Q: What does r2SCAN+rVV10 give for CuInS2(101) [I-42d] with an AlWO4(20-1) [C2/m] overlayer?
A: The ideal work of separation is 0.934 J m-2, the shortest interfacial contact distance is 2.23 angstrom and the interface dipole is 0.704 eV.

Q: What does r2SCAN+rVV10 give for GeTe(100) [Fm-3m] with a CrB(010) [Cmcm] overlayer (remark: this method failed a lab check: work of separation)?
A: The ideal work of separation is 2.23 J m-2.